When Sr3HgBr8 [R-3m] is calculated with r2SCAN+rVV10 shifted to the HSE06 gap, the long-wavelength refractive index is 1.85, the electronic contribution to the dielectric constant is 3.43, the index of refraction n for 589 nm light is 1.91, the optical anisotropy Δn in the long-wavelength limit is 0.036, the birefringence (λ = 589 nm) is 0.033 and the constringence is 18.
When La2AgSbS5 [Cmc21] is calculated with r2SCAN shifted to the HSE06 gap, the long-wavelength refractive index is 3.25, the electronic contribution to the dielectric constant is 10.5, the index of refraction n for 589 nm light is 3.18, the optical anisotropy Δn in the long-wavelength limit is 0.254, the birefringence (λ = 589 nm) is 0.261 and the direct absorption edge (α = 1 μm⁻¹) is 1.05 eV.
We ran r2SCAN shifted to the HSE06 gap+SOC on the sodium bismuth indium oxide Na2BiInO4 [P2/m] and found that its long-wavelength refractive index is 2.16, its electronic contribution to the dielectric constant is 4.66, its index of refraction n for 589 nm light is 2.28, its optical anisotropy Δn in the long-wavelength limit is 0.182, its birefringence (λ = 589 nm) is 0.209 and its constringence is 11.
When GdCu2O4 [I41/a] is calculated with r2SCAN shifted to the HSE06 gap, the long-wavelength refractive index is 2.61, the electronic contribution to the dielectric constant is 6.83, the index of refraction n for 589 nm light is 3.60, the optical anisotropy Δn in the long-wavelength limit is 0.614, the birefringence (λ = 589 nm) is 1.019 and the direct absorption edge (α = 1 μm⁻¹) is 1.90 eV.
We ran r2SCAN shifted to the HSE06 gap on the actinium silver molybdenum oxide AcAgMo2O8 [P-3m1] and found that its long-wavelength refractive index is 1.89, its electronic contribution to the dielectric constant is 3.57, its index of refraction n for 589 nm light is 1.93, its optical anisotropy Δn in the long-wavelength limit is 0.035, its birefringence (λ = 589 nm) is 0.030 and its constringence is 30.
When NaLi2AsF6 [R3] is calculated with r2SCAN shifted to the HSE06 gap, the long-wavelength refractive index is 1.53, the electronic contribution to the dielectric constant is 2.34, the index of refraction n for 589 nm light is 1.55, the optical anisotropy Δn in the long-wavelength limit is 0.056, the birefringence (λ = 589 nm) is 0.062 and the constringence is 46.
When the sodium yttrium uranium selenide Na3YU2Se6 [C2/m] is calculated with r2SCAN+rVV10 shifted to the HSE06 gap, the long-wavelength refractive index is 2.73, the electronic contribution to the dielectric constant is 7.47, the index of refraction n for 589 nm light is 2.24, the optical anisotropy Δn in the long-wavelength limit is 0.677, the birefringence (λ = 589 nm) is 0.259 and the direct absorption edge (α = 1 μm⁻¹) is 1.12 eV.
When BiCdSe2Br [Pnma] is calculated with r2SCAN shifted to the HSE06 gap+SOC, the long-wavelength refractive index is 3.12, the electronic contribution to the dielectric constant is 9.74, the index of refraction n for 589 nm light is 4.22, the optical anisotropy Δn in the long-wavelength limit is 0.344, the birefringence (λ = 589 nm) is 1.252 and the direct absorption edge (α = 1 μm⁻¹) is 1.86 eV.
When Sr2Mn(BO3)2 [C2/m] is calculated with r2SCAN+U shifted to the HSE06 gap, the long-wavelength refractive index is 1.76, the electronic contribution to the dielectric constant is 3.10, the index of refraction n for 589 nm light is 1.78, the optical anisotropy Δn in the long-wavelength limit is 0.062, the birefringence (λ = 589 nm) is 0.065 and the constringence is 55.
We ran r2SCAN shifted to the HSE06 gap on the Nb-Fe-Ru-Al compound NbFeRuAl [F-43m] and found that its long-wavelength refractive index is 5.17, its electronic contribution to the dielectric constant is 26.7, its index of refraction n for 589 nm light is 5.69, its direct absorption edge (α = 1 μm⁻¹) is 0.79 eV, its calculated excess of the optical onset over the energy gap is 0.02 eV and its direct absorption edge (α = 10 μm⁻¹) is 1.34 eV.
When NbOICl2 [C2] is calculated with r2SCAN+rVV10 shifted to the HSE06 gap, the long-wavelength refractive index is 2.35, the electronic contribution to the dielectric constant is 5.53, the index of refraction n for 589 nm light is 2.74, the optical anisotropy Δn in the long-wavelength limit is 0.414, the birefringence (λ = 589 nm) is 0.845 and the direct absorption edge (α = 1 μm⁻¹) is 2.23 eV.
When C11H12CuMoN2O9P2 [P-1] is calculated with r2SCAN+rVV10 shifted to the HSE06 gap, the long-wavelength refractive index is 1.83, the electronic contribution to the dielectric constant is 3.34, the index of refraction n for 589 nm light is 1.88, the optical anisotropy Δn in the long-wavelength limit is 0.261, the birefringence (λ = 589 nm) is 0.293 and the constringence is 23.
When C10H10BrClN2OS [P-1] is calculated with r2SCAN+rVV10 shifted to the HSE06 gap, the long-wavelength refractive index is 1.86, the electronic contribution to the dielectric constant is 3.45, the index of refraction n for 589 nm light is 1.94, the optical anisotropy Δn in the long-wavelength limit is 0.431, the birefringence (λ = 589 nm) is 0.540 and the constringence is 13.
We ran r2SCAN+rVV10 shifted to the HSE06 gap on the strontium gadolinium copper telluride SrGdCuTe3 [Cmcm] and found that its long-wavelength refractive index is 2.88, its electronic contribution to the dielectric constant is 8.29, its index of refraction n for 589 nm light is 3.35, its optical anisotropy Δn in the long-wavelength limit is 0.082, its birefringence (λ = 589 nm) is 0.183 and its direct absorption edge (α = 1 μm⁻¹) is 1.59 eV.
We ran r2SCAN shifted to the HSE06 gap on the magnesium tin tantalum oxide Mg2SnTa2O8 [C2/c] and found that its long-wavelength refractive index is 2.10, its electronic contribution to the dielectric constant is 4.43, its index of refraction n for 589 nm light is 2.17, its optical anisotropy Δn in the long-wavelength limit is 0.090, its birefringence (λ = 589 nm) is 0.101 and its constringence is 22.
When MnB4O7 (manganese tetraborate) [Cmcm] is calculated with r2SCAN+U shifted to the HSE06 gap, the long-wavelength refractive index is 1.72, the electronic contribution to the dielectric constant is 2.97, the index of refraction n for 589 nm light is 1.73, the optical anisotropy Δn in the long-wavelength limit is 0.028, the birefringence (λ = 589 nm) is 0.029 and the constringence is 93.
When K2B2Se7 [C2/c] is calculated with r2SCAN+rVV10 shifted to the HSE06 gap, the long-wavelength refractive index is 2.30, the electronic contribution to the dielectric constant is 5.30, the index of refraction n for 589 nm light is 2.45, the optical anisotropy Δn in the long-wavelength limit is 0.426, the birefringence (λ = 589 nm) is 0.566 and the constringence is 9.9.
When quadruple perovskite DyCu3Fe4O12 [Im-3] is calculated with r2SCAN+U shifted to the HSE06 gap (remark: 4f levels left out), the long-wavelength refractive index is 2.83, the electronic contribution to the dielectric constant is 8.03, the index of refraction n for 589 nm light is 4.08, the direct absorption edge (α = 1 μm⁻¹) is 2.06 eV, the calculated excess of the optical onset over the energy gap is 0.00 eV and the direct absorption edge (α = 10 μm⁻¹) is 2.19 eV.
When C6H10EuN3O11P2 [C2/c] is calculated with r2SCAN+rVV10 shifted to the HSE06 gap, the long-wavelength refractive index is 1.62, the electronic contribution to the dielectric constant is 2.62, the index of refraction n for 589 nm light is 1.64, the optical anisotropy Δn in the long-wavelength limit is 0.090, the birefringence (λ = 589 nm) is 0.089 and the constringence is 21.
We ran r2SCAN+U+rVV10 shifted to the HSE06 gap on the barium manganese bromide BaMnBr5 [C2/c] and found that its long-wavelength refractive index is 2.28, its electronic contribution to the dielectric constant is 5.22, its index of refraction n for 589 nm light is 2.54, its optical anisotropy Δn in the long-wavelength limit is 0.449, its birefringence (λ = 589 nm) is 0.937 and its direct absorption edge (α = 1 μm⁻¹) is 1.51 eV.
When the sodium gadolinium ruthenium oxide NaGd2RuO6 [P21/c] is calculated with r2SCAN shifted to the HSE06 gap, the long-wavelength refractive index is 2.24, the electronic contribution to the dielectric constant is 5.00, the index of refraction n for 589 nm light is 2.35, the optical anisotropy Δn in the long-wavelength limit is 0.068, the birefringence (λ = 589 nm) is 0.076 and the constringence is 12.
We ran r2SCAN shifted to the HSE06 gap on the sodium lithium gold oxide NaLi2AuO2 [Pnnm] and found that its long-wavelength refractive index is 2.07, its electronic contribution to the dielectric constant is 4.27, its index of refraction n for 589 nm light is 2.15, its optical anisotropy Δn in the long-wavelength limit is 0.124, its birefringence (λ = 589 nm) is 0.180 and its constringence is 17.
We ran r2SCAN+rVV10 shifted to the HSE06 gap on MgSb4Te7 [P-3m1] and found that its long-wavelength refractive index is 5.31, its electronic contribution to the dielectric constant is 28.2, its index of refraction n for 589 nm light is 5.87, its optical anisotropy Δn in the long-wavelength limit is 0.446, its birefringence (λ = 589 nm) is 2.114 and its direct absorption edge (α = 1 μm⁻¹) is 0.69 eV.
When the potassium indium iodide K2InI3 [Immm] is calculated with r2SCAN+rVV10 shifted to the HSE06 gap, the long-wavelength refractive index is 2.00, the electronic contribution to the dielectric constant is 4.02, the index of refraction n for 589 nm light is 2.13, the optical anisotropy Δn in the long-wavelength limit is 0.092, the birefringence (λ = 589 nm) is 0.173 and the constringence is 9.6.
We ran r2SCAN+rVV10 shifted to the HSE06 gap on CaZn2Br6·6H2O [C2/m] and found that its long-wavelength refractive index is 1.69, its electronic contribution to the dielectric constant is 2.85, its index of refraction n for 589 nm light is 1.72, its optical anisotropy Δn in the long-wavelength limit is 0.038, its birefringence (λ = 589 nm) is 0.040 and its constringence is 36.
When the thallium plutonium fluoride TlPu2F7 [Cmmm] is calculated with r2SCAN shifted to the HSE06 gap, the long-wavelength refractive index is 1.59, the electronic contribution to the dielectric constant is 2.52, the index of refraction n for 589 nm light is 1.61, the optical anisotropy Δn in the long-wavelength limit is 0.018, the birefringence (λ = 589 nm) is 0.023 and the constringence is 40.
When CH3Cl [Cmc21] is calculated with r2SCAN+rVV10 shifted to the HSE06 gap, the long-wavelength refractive index is 1.59, the electronic contribution to the dielectric constant is 2.54, the index of refraction n for 589 nm light is 1.61, the optical anisotropy Δn in the long-wavelength limit is 0.089, the birefringence (λ = 589 nm) is 0.094 and the constringence is 63.
When the cesium rubidium neptunium oxide CsRb2Np3O12 [R-3m] is calculated with r2SCAN shifted to the HSE06 gap, the long-wavelength refractive index is 2.03, the electronic contribution to the dielectric constant is 4.13, the index of refraction n for 589 nm light is 2.14, the optical anisotropy Δn in the long-wavelength limit is 0.120, the birefringence (λ = 589 nm) is 0.215 and the constringence is 11.
When BaNiTeO6 [P312] is calculated with r2SCAN+U shifted to the HSE06 gap, the long-wavelength refractive index is 2.12, the electronic contribution to the dielectric constant is 4.51, the index of refraction n for 589 nm light is 2.26, the optical anisotropy Δn in the long-wavelength limit is 0.169, the birefringence (λ = 589 nm) is 0.232 and the constringence is 9.7.
When the francium scandium fluoride FrScF4 [Cmcm] is calculated with r2SCAN shifted to the HSE06 gap+SOC, the long-wavelength refractive index is 1.49, the electronic contribution to the dielectric constant is 2.22, the index of refraction n for 589 nm light is 1.50, the optical anisotropy Δn in the long-wavelength limit is 0.032, the birefringence (λ = 589 nm) is 0.033 and the constringence is 78.
We ran r2SCAN+rVV10 shifted to the HSE06 gap on C12H15NO5S [P21] and found that its long-wavelength refractive index is 1.67, its electronic contribution to the dielectric constant is 2.80, its index of refraction n for 589 nm light is 1.70, its optical anisotropy Δn in the long-wavelength limit is 0.168, its birefringence (λ = 589 nm) is 0.185 and its constringence is 37.
When the sodium calcium molybdenum oxide Na3Ca2MoO6 [C2/m] is calculated with r2SCAN+U shifted to the HSE06 gap, the long-wavelength refractive index is 1.96, the electronic contribution to the dielectric constant is 3.83, the index of refraction n for 589 nm light is 2.13, the optical anisotropy Δn in the long-wavelength limit is 0.116, the birefringence (λ = 589 nm) is 0.259 and the direct absorption edge (α = 1 μm⁻¹) is 2.10 eV.